r2SCAN+rVV10 with HSE06 band edges run on trigonal AlPO4(0001)/trigonal SiO2(10-10) heterojunction, fit 2 finished: valence band offset Ev(AlPO4) − Ev(SiO2) = 0.772 eV, conduction band offset Ec(AlPO4) − Ec(SiO2) = 0.749 eV
r2SCAN+rVV10 with HSE06 band edges run on orthorhombic MgGeN2(100)/tetragonal AgTaF6(102) heterojunction finished: valence band offset Ev(MgGeN2) − Ev(AgTaF6) = 0.358 eV, conduction band offset Ec(MgGeN2) − Ec(AgTaF6) = -0.675 eV